DFT results

Calculations on PtTiS₂Se₂ (space group C2/m) with r²SCAN+rVV10 yield a mean distance from the Ti site to its 6 nearest neighbours of 2.512 Å.

With LDA, we obtain for Ti3Mo4 (space group R-3m) a density of states within about 0.2 eV of the Fermi level of 1.221 states/eV per atom.

With r²SCAN, we obtain for NaClF (space group I4/mmm) an energy of formation of -1.95 eV/atom.

With PBEsol, we obtain for Ga₂In₅Sb₇ (space group R3m) a volume of 32.9 Å³/atom.

Calculations on K2CdGeS4 (space group C2) with r²SCAN+D3(BJ) yield a lowest optical phonon at the zone centre (negative if imaginary) of 61.47 cm⁻¹, a mean electronic relative permittivity of 4.264 and a long-wavelength refractive index (mean over directions) of 2.065.

With PBEsol, we obtain for arsenopyrite-type FeAsSe (remark: without LO-TO splitting) a top optical phonon of 354 cm-1.

Calculations on CrMo₂S₂Se₄ (space group P3m1) (under biaxial strain of -3% in the (0001) plane, other dimensions fixed) with HSEsol (remark: not the ground state; doubtful) yield a calculated band gap of 0.17 eV.

Calculations on InAgAu₂ (space group I-4m2) with r²SCAN yield a volume of 18.4 Å³/atom.

Calculations on LiAgZnBr4 (space group I-4) with HSE06 yield a calculated band gap of 4.06 eV.

Calculations on AlGa₄P₂As₃ (space group R3m) with B3LYP yield a calculated band gap of 2.10 eV.

With r²SCAN, we obtain for LuH2S2Cl (space group P21/m) a mean distance from Lu to its 8 nearest neighbours of 2.790 Å.

With MS2, we obtain for GaPd₂LaMg (space group I-4m2) a density of states within about 0.2 eV of the Fermi level of 0.558 states/eV per atom.

With r²SCAN+rVV10, we obtain for Heusler NbNi2Ga (space group Fm-3m) a volume of 12.9 Å³/atom.

With PBEsol, we obtain for ZnAs2 (space group I4122) an energy of formation of -0.06 eV/atom. In the lab, ZnAs2 (P21/c) shows a formation enthalpy of -41.8 kJ/mol, or -0.144 eV/atom (single crystal, 298.15 K).

With PBEsol, we obtain for RbBrCl2 (space group P63/mmc) a static permittivity of 5.7.

Calculations on Ca₂CN₂BrI (space group Cm) with PBEsol yield an elastic Debye temperature of 218.6 K.

With r²SCAN, we obtain for Ti2InB2 (space group Cmmm) a density of states within about 0.2 eV of the Fermi level of 0.374 states/eV per atom, a Drude plasma energy (mean over directions) of 3.684 eV and a resistivity times mean free path, ρλ (mean over directions) of 15.87 10⁻¹⁶ Ω m².

With HSE06, we obtain for Tl₂Au₂I₃Br₅ (space group P1) a calculated band gap of 1.03 eV.

With r²SCAN, we obtain for AlIrF₆ (space group R-3) a mean electron mass of 3.56 m_e.

Calculations on CuTiMg₂ (space group I4/mmm) (with the lattice vectors of Mg₂ZrCu) with BLYP yield a density of states within about 0.2 eV of the Fermi level of 0.719 states/eV per atom.

With r²SCAN+rVV10, we obtain for TaSnTiSe₆ (space group P3m1) (remark: without LO-TO splitting) a top optical phonon of 299 cm-1.

With r²SCAN, we obtain for Ga₃InPSb₃ (space group Cm) a density of 6.516 g/cm³, a mean distance to the nearest neighbour of 2.709 Å, a lattice constant a of 6.184 Å, a lattice constant b of 5.514 Å, a lattice constant c of 10.77 Å and a β of the conventional cell of 91.14 °.

With r²SCAN, we obtain for MgBiAsO4 (space group Cm) a highest zone-centre vibration of the computed cell of 689.9 cm⁻¹.

Calculations on CdCu₂GeSeTe₃ (space group Cm) ((001) plane strained biaxially by +0.75%) with SG4 yield a volume of 26.6 Å³/atom.